Computed values

formula  symmetry  system  functional  remark  result
4H-SiC  P63mc  vacancy of C, 4H polytype, charge +2, on the C site with 4 Si at 1.89 Å, atom: Si with 3 C at 1.85 Å, 2.0 Å from the defect  PBEsol ΔSCF on r²SCAN geometries  such values missed their lab check; the frozen core may make Si's shifts 10 to 20% too large  core-level Si 2p binding-energy shift (relative to the same site in the perfect crystal) 0.92 eV; core-level Si 2p binding-energy shift (relative to the mean over Si's sites in the perfect crystal) 0.94 eV
beta-Si3N4  P63/m  C_Si-P_Si, charge 0, spin 1/2, about C1 symmetry, nucleus: P with 4 N at 1.54 to 1.69 Å, part of the defect, 3.36 Å from the atom with the most spin  PBEsol on HSE06 geometries  the isotropic part lacks core polarization; in a test radical the isotropic part was over 25% off the all-electron value  isotropic ³¹P hyperfine coupling a 9.76 MHz; axial ³¹P hyperfine coupling b (A∥ = a + 2b) -1.03 MHz
MeNH2 adsorbed on bare Cu(111)  -  coverage 1.14 per nm², intact  vdW-DF2  the same calculation in r2SCAN+rVV10 missed its lab check  adsorption energy (negative if bound) -0.62 eV
dmpd adsorbed on Ru(0001)  -  dmpd: 2,4-dimethylpentadienyl  RPBE//rev-vdW-DF2  the same calculation in rev-vdW-DF2 missed its lab check  formation energy (against CH4(g) and H2(g)) 6.97 eV
corundum (Al2O3)  -  N_O, charge +2, spin 1/2, about C1 symmetry, nucleus: O with 4 Al at 1.88 to 2.08 Å, 2.52 Å from the atom with the most spin  hybrid DFT (HSE06)  -  isotropic ¹⁷O hyperfine coupling a -7.14 MHz; axial ¹⁷O hyperfine coupling b (A∥ = a + 2b) -8.00 MHz; quadrupole coupling eQVzz/h of ¹⁷O 2.32 MHz; field-gradient asymmetry η 0.27; net spin on the atom (in its Voronoi cell) 0.045 electrons; net s spin on the atom (in its PAW sphere) 0.001 electrons
tungsten substituted for titanium at the (011) twin boundary in C54-structured TiSi2  -  substituting on the most compressed Ti site, one solute atom per 1.13 nm², with a the shortest axis and c the longest  DFT (r2SCAN)  not checked against measurements  segregation energy from a substitutional site in bulk TiSi2 (negative if bound) 0.09 eV
amorphous InGaZnO4 of low density (5.24 g/cm³)  -  O atom (bonded to 3 In at 2.05 to 2.16 Å), defect-free, quenched sample 3  r²SCAN with semicore states  such values missed their lab check; a learned potential made the glass  quadrupole coupling C_Q of ¹⁷O 5.01 MHz
monoclinic HfO2  P21/c  interstitial Ni, charge +1, spin 1/2, about Ci symmetry, nucleus: Hf with 7 O at 2.05 to 2.22 Å, 2.93 Å from the atom with the most spin, mean of 2 alike  DD-PBE0 on HSE06 geometries  hardly checked against measurements for such a metal; the isotropic part lacks core polarization  isotropic ¹⁷⁷Hf hyperfine coupling a -1.69 MHz; axial ¹⁷⁷Hf hyperfine coupling b (A∥ = a + 2b) -0.05 MHz
gas-phase reaction Si(CH3)3(OCH(CH2N(CH3)2)(CH3)) → CH3CHCHN(CH3)CH3 + Si(CH3)3(OH)  -  -  PBE0-D3(BJ)  the same calculation in ωB97M-V missed its lab check on main-group barriers  activation enthalpy at 298 K (one step) 253.4 kJ/mol; activation entropy at 298 K and 1 bar (one step) 16 J/(mol K)
MoBr2* + H* → MoBr* + HBr* on Mo(111)  -  -  RPBE//rev-vdW-DF2  this method puts whole depositions too far uphill  reaction energy (each species adsorbed separately) 2.27 eV
W  Im-3m  off-center C on the W site  RPBE + defect scattering theory  spin-orbit coupling would change it  residual resistivity in the dilute limit 12.0 μΩ cm per at.%
wurtzite Al0.67Sc0.33N with P on 2.08% of the anion sites  -  stress-free, one quasi-random Al32Sc16PN47 cell, single domain  hybrid DFT (HSE06)  the same calculation in r2SCAN+rVV10 missed its lab check  piezoelectric constant d33 20.3 pm/V; piezoelectric constant d31 -7.2 pm/V; piezoelectric constant d15 -2.2 pm/V; piezoelectric constant d33,f of a clamped film (along c) 11.59 pm/V